BEEF-vdW predicts that CaPd2Sb (space group R-3m) has a formation energy of -0.71 eV atom⁻¹.
HISS gives NbAl3 (space group P4/mmm) an average DOS within approximately ±0.2 eV of the Fermi level of 0.309 states/eV per atom and an avg. Fermi velocity vF of 7.778 10⁵ m/s.